DFT results

HISS + one-dimensional multiphonon theory with HSE06 coupling predicts that a fluorine substitutional on oxygen neighboring an indium substitutional on hafnium in m-HfO2 (O site with 3 Hf ligands, mean bond length 2.08 Å, net spin moment 1 μB when the charge is +1 and 0 μB when it is 0) (remark: the host also self-traps holes; from an extrapolated curve; near or past the s-wave limit, so it only shows fast capture; such values missed their lab check badly, and real capture can be far faster) has a direct NMP hole capture cross section, 300 K, charge state 0 of 1.6e-14 cm².
harmonic transition-state theory on RPBE//rev-vdW-DF2 gives the reaction SiH3CH3* → CH3* + SiH3* on Si-terminated IrSi(011) (axes b < a < c) precovered with 7.6 Si per nm² (supercell area of 1.57 nm²) (remark: the surface itself rearranges; the reactant is unbound in this method, so this means little) a log10 k_fwd (s⁻¹) at 200 °C of -6.1, a log10 k_fwd (s⁻¹) at 300 °C of -3.2 and a log10 k_fwd (s⁻¹) at 400 °C of -1.1.
RPBE//rev-vdW-DF2 predicts that the elementary step cyclo[C(CH3)(SiI)CHCHCHCH]* → cyclo[C(CH3)(Si)CHCHCHCH]* + I* on Si-terminated HfSi (210), axes b < c < a (remark: not checked against measurements) has a surface reaction energy ΔE, each adsorbate in its own cell of 0.09 eV.
ωB97M-V without VV10//ωB97X-D3(BJ) predicts that gaseous TaCl4(NiPr2) (name: tetrachloro(diisopropylamido)tantalum) (remark: not checked against measurements) has a mean static electronic polarizability volume α′ of 26.9 Å³.
BEEF-vdW + harmonic transition-state theory on rescaled rev-vdW-DF2 geometries and vibrations gives H in-diffusion at the Si-terminated (10-11) surface of hexagonal MoSi2 (H at 1.4 at./nm², from its strongest binding site on the surface to its strongest within 2.15 Å below it, uncorrected for tunneling) (remark: not checked against measurements) a base-10 logarithm of the rate constant in s⁻¹ at 200 °C of 1.6, a base-10 logarithm of the rate constant in s⁻¹ at 300 °C of 3.7 and a base-10 logarithm of the rate constant in s⁻¹ at 400 °C of 5.2.
r2SCAN on HSE06 geometries predicts that a nitrogen substitutional on oxygen neighboring the hydrogen interstitial in α-quartz GeO2 (charge +1, spin 1/2, about C1 symmetry, nucleus: O with 2 Ge at 1.74 to 1.75 Å, 3.28 Å from the atom with the most spin) (remark: in a test radical the isotropic part was over 25% off the all-electron value) has an isotropic part of the ¹⁷O hyperfine tensor of -2.43 MHz and a ¹⁷O anisotropic hfi parameter (A∥ − a)/2 of -1.44 MHz.
r2SCAN ΔSCF on HSE06 geometries predicts that a Si atom (bonded to 4 Si at 2.35 to 2.62 Å; 2.1 Å from the defect's centre; 0.7 Å into the Si from the interface) at a Si vacancy (charge -2; 2.0 Å into the Si from the interface) in a stack of heteroepitaxial Si0.5Ge0.5 on Si(001) constrained to the substrate's in-plane lattice constant (remark: atoms' shifts narrowly missed their lab check; one small model of the interface; the frozen core made Si's shifts 12% too large in test molecules; includes this model's interface dipole) has a Si 2p core-level shift (CLS) from the mean binding energy inside the Si0.5Ge0.5 in the absence of the defect of -0.83 eV.
rev-vdW-DF2 gives a 3-atom Ru cluster on bare monoclinic WO3(001) (unreacted with the surface) (remark: the same calculation in r2SCAN+rVV10 missed its lab check; an atom lies within the surface) a heaped or upright minus flat-lying energy difference of 0.63 eV.
DFT (PBEsol) gives the band of the bend of OH bonded to Si (mixed with the Si-O stretch of OH bonded to Si; motion of the slab's own bonds; the higher in wavenumber of 2 such; 2 modes per cell) at the reacting site before the step O-SiMe3* + MoO2Cl2 → O-MoO2Cl* + SiMe3Cl (earlier: SiMe3(NMe2) binds at O-H and loses NMe2 as HNMe2) on (101)-oriented alpha-cristobalite SiO2 with 4.9 Q3 Si-OH surface sites per nm² (1.6 nm² surface cell) (remark: not checked against measurements) a surface-normal component of the infrared intensity per cell of 11 km/mol.
r2SCAN molecular dynamics predicts that the recoil ejection of Br from the surface of clean Mo(110) + 1.2 Br/nm² (PKA: outermost Br with 3 Br–Mo bonds to the surface, direction: outward normal, cell: 0.84 nm², temperature: 0 K) (remark: not checked against measurements) has an estimated kinetic energy remaining in the outward motion of Br once free of the surface, given a recoil of 4.379 eV of 0.15 eV and an estimated kinetic energy remaining in the outward motion of Br once free of the surface, given a recoil of 6.061 eV of 1.86 eV.
r2SCAN meta-GGA gives an O atom (bonded to 3 Ga; 2.62 Å from the defect) at an O vacancy holding one H (charge -1; as H on metal; the missing O was bonded to 3 Ga; nearest metals Ga at 1.2 Å, Ga at 1.8 Å, Ga at 2.8 Å, Ga at 2.9 Å and Zn at 3.5 Å) in amorphous GaZnO_x (Ga/Zn = 2/1) (remark: not checked against measurements; a learned potential made the glass; metals trap two of the electrons; without the cell's charged background, about 0.2 eV higher per unit of positive charge; with the core hole its sign may differ) an initial-state ΔBE(O 1s) vs. the O mean in the defect-free film of -0.12 eV and a defect-induced initial-state shift in the O 1s binding energy of the same atom of -0.33 eV.
r2SCAN-D4//ωB97X-D3(BJ) predicts that the gas-phase oxidative addition Ir(CH2CHCH2)(CO)3 + NH3 → IrH(CH2CHCH2)(NH2)(CO)3 (remark: the same calculation in ωB97M-V missed its lab check on transition metals' reaction enthalpies) has an enthalpy change from reactants to products at 298 K of 81.9 kJ/mol.
optB88-vdW//rev-vdW-DF2 gives the reaction Ru(cod)(CO)3* + O* → Ru(CO)3* + cyclo[CH(O)CH2CH2CHCHCH2CH2CH]* on Ru(0001) precovered with 7.5 O per nm² (1.59 nm² cell, cod: 1,5-cyclooctadiene) (remark: the same calculation in rev-vdW-DF2 missed its lab check on clean surfaces' barriers; a ligand is bound by another atom than usual; the barrier may be far too high, as the path may not begin at the reactant's lowest pose; the path's real top is probably higher; only an estimate, as no saddle converged) an E_TS − E_IS, with the reactants adsorbed separately as the initial state of 3.45 eV.
LAK on r2SCAN geometries gives a Zn atom (bonded to 4 O at 1.89 to 1.99 Å) in amorphous InGaZnO_x (In/Ga/Zn molar ratio 10/1/1) (undefected host, quenched structure no. 7) (remark: such values missed their lab check; a learned potential made the glass) a ⁶⁷Zn quadrupole coupling constant (C_Q) of 30.8 MHz.
transition-state theory on RPBE with PBEsol's prefactor predicts that a single Ni adatom on Rh(111) under 1.5% of biaxial tension (remark: not checked against measurements) has a Γ_hop per path in the easiest direction at 25 °C of 7.1e+09 s⁻¹, a Γ_hop per path in the easiest direction at 100 °C of 2.4e+10 s⁻¹ and a Γ_hop per path in the easiest direction at 250 °C of 9.2e+10 s⁻¹.
HSE06 (partly with r2SCAN force constants) + T-matrix and Boltzmann transport predicts that the boron interstitial in ZB GaAs (q = -1, n_def = 1 × 10²⁰ cm⁻³, no scattering by free carriers) (remark: the same calculation in r2SCAN missed its lab check on dopants that give free carriers; the defect's scattering is probably a little low; from a small supercell, whose images affect the defect strongly) has a k_L (T = 300 K, boundary scattering length 20 nm) of 4.55 W/m·K, a k_L (T = 300 K, boundary scattering length 100 nm) of 7.32 W/m·K and a k_L (T = 300 K, boundary scattering length 1000 nm) of 10.9 W/m·K.
r2SCAN on HSE06 geometries predicts that a lanthanum substitutional on hafnium neighboring an oxygen monovacancy in zircon-type HfSiO4 (charge 0, spin 1/2, about Cs symmetry, nucleus: Hf with 7 O at 2.04 to 2.25 Å, 3.16 Å from the atom with the most spin) (remark: this charge is never the stable one) has a Voronoi atomic spin population ρ of 0.039 electrons.
PBE0-D3(BJ)//ωB97X-D3(BJ) gives the gas-phase dissociative electron attachment e⁻ + Cr(C2Me2)(CO)4 → Cr(CO)4⁻ + MeC≡CMe (C2Me2: 2-butyne) (remark: not checked against measurements) a thermochemical onset at 0 K of 0.32 eV.
ωB97X-D3(BJ) predicts that gaseous Nb(NH2NH)(CH3)3Cl has a net dipole moment of 6.52 D.
r2SCAN with semicore states gives a Ga atom (bonded to 4 O at 1.83 to 1.85 Å) in amorphous InGaZnO_x (In/Ga/Zn molar ratio 2/3/1) (undefected host, quenched structure no. 6) (remark: such values missed their lab check; a learned potential made the glass) a ⁷¹Ga quadrupole coupling constant (C_Q) of -9.3 MHz.
BEEF-vdW on rev-vdW-DF2 geometries predicts that an ordered monolayer of the thiol C7H8S (R-SH → RS* + ½ H2, R = benzyl) on bare (110) surface of RuAl (remark: this kind of calculation missed its lab check; r2SCAN+rVV10's magnetism here may be an artefact; at one density or more, a ring has leant over, and binds through its carbons) has a grafting density σ with the lower energy per molecule (tested at 3.19 and 3.99) of 3.99 molecules/nm².
rev-vdW-DF2 predicts that the band of the scissor of SiH2 bonded to Cl and Si (one mode per cell) at the reacting site after the step SiH2Cl2(g) → SiH2Cl* + Cl* (at two neighbouring top atoms (bare Si and bare Si)) on otherwise H-covered Si(111) (1.2 nm² cell) (remark: not checked against measurements; the product may have lower forms) has a surface-normal component of the infrared intensity per cell of 12 km/mol.
r2SCAN with HSE06 band edges predicts that a vanadium substitutional on lead in Pb2ZrTiO6 (R3m) (site 3a, first coordination shell 9 × O, average site–O distance 2.77 Å) (remark: this method missed its lab check on levels) has a zero-phonon energy for hole capture at a centre of charge +1 of 1.94 eV, a Franck–Condon shift for hole capture at charge +1 of 1.32 eV, an average phonon energy for hole capture in charge state +1 of 50 meV and a classical hole capture barrier from the configuration coordinate diagram (initial charge +1) of 0.07 eV.
PBE0-D3(BJ) on r2SCAN+rVV10 geometries predicts that one H2 molecule in amorphous Ta3N5 (at one cell's lowest site, centred 2.44 Å from the nearest atom of the undisturbed glass, closest contact H to N 2.24 Å) (remark: not checked against measurements; a learned potential made the glass; for the intact gas, which may also react with the glass) has an incorporation energy E_inc (free-gas reference, negative means bound) of -0.22 eV.
r2SCAN meta-GGA predicts that an O atom (neighbours Ga at 1.90 Å (which has 4 O), In at 2.28 Å (5 O), In at 2.34 Å (6 O), In at 2.35 Å (5 O); 2.48 Å from the defect) at an O vacancy (charge 0; the missing O was bonded to 4 In; nearest metals In at 1.7 Å, In at 2.1 Å, In at 2.1 Å, In at 2.3 Å and Ga at 3.3 Å) in amorphous InGaZnO_x (In/Ga/Zn molar ratio 3/2/1) (remark: such values missed their lab check; a learned potential made the glass) has a ¹⁷O C_Q of -1.98 MHz and a quadrupolar asymmetry of 0.32.
r2SCAN ΔSCF predicts that a random atom in amorphous InZnO_x (In/Zn = 5/1) (undefected) (remark: not checked against measurements; a learned potential made the glass) has an In 3d XPS binding-energy shift from the element's mean in the defect-free film (14-site average) of -0.07 eV, a lowest of 14 site-resolved indium 3d binding-energy shifts, with the indium mean in the defect-free film taken as zero of -0.43 eV, a shift in In 3d core-electron binding energy (ΔCEBE) from the In average of the film without defects, maximum of 14 sites of 0.32 eV, a 1σ spread of the In 3d core-level binding-energy shift over 14 sites of 0.23 eV, a mean In 3d binding energy of the 3 sites bound to 5 O minus that of all In atoms in the defect-free film of 0.07 eV and a mean In 3d binding energy of the 11 sites bound to 6 O minus that of all In atoms in the defect-free film of -0.11 eV.
ωB97X-D3(BJ) predicts that the transition state of the gas-phase protolysis SnH2Cl2 + H2 → SnH3Cl + HCl (singlet path) has a magnitude of the imaginary vibrational frequency of 1014 1/cm, a tin–hydrogen interatomic distance for the additional bond joining the reactants of 2.08 Å, a MBO(Sn–H) for the additional bond between reactants 1 and 2 of 0.18 and a Hirshfeld fragment charge (first reactant) of -0.06 e.
PBE0-D3(BJ) on r2SCAN+rVV10 geometries gives the reaction S-S + H2O → S-OH + H-S of one molecule with one S-S bond in amorphous GeS2 (lowest found in a search over such bonds) (remark: barely checked against measurements; a learned potential made the glass; probably about 0.2 eV too low, to judge by coupled cluster on molecules) a barrier height ΔE‡ relative to the infinitely separated molecule and glass of 1.87 eV.
HISS predicts that near-interface V_O in a Hf0.5Zr0.5O2/SiO2/Si(001) heterostructure (2.1 Å into the amorphous SiO2 from interface 2, the first interface of SiO2 with Hf0.5Zr0.5O2, at a site bonded to 2 Si, Fermi level at the VBM of Si, against O2 molecules) (remark: one site in one model; not checked against measurements) has an E_form(q = 0) of 5.53 eV.
RPBE predicts that B on Ge's site next to Sb on Ge's site in diamond-cubic Ge (Fd-3m) (at the measured lattice, charge 0, C3v symmetry, local vibrational mode: the 2nd highest of 2, mainly a stretch of Sb-B) has a harmonic wavenumber for a supercell of 64 lattice sites with single-k-point sampling of 488 1/cm.
PBE0-D3(BJ) on r2SCAN+rVV10 geometries predicts that the reaction Si-C + H2S → Si-SH + H-C of one molecule with one Si-C bond in non-crystalline silicon oxycarbide containing 9 atom % C but no H (simulation cell Si42C10O64) (one typical bond, r(Si–C) = 1.93 Å, CN(attacked Si) = 2 O + 2 C, CN(leaving C) = 4 Si, θ at C = 108°, 111°, 127° relative to the bond) (remark: not checked against measurements; the glass is a bond-switching model) has an E(pre-reaction complex) − E(empty glass) − E(free molecule) of -0.48 eV.
rev-vdW-DF2//r2SCAN+rVV10 predicts that SiMe3(NMe2) adsorbed on chlorinated α-Al2O3(0001), with 5.1 terminal Cl and 5.1 bridging OH per nm² (molecular adsorption, coverage 0.73 nm⁻²) (remark: not checked against measurements) has an electronic adsorption energy ΔE_ads, exothermic negative of -0.30 eV.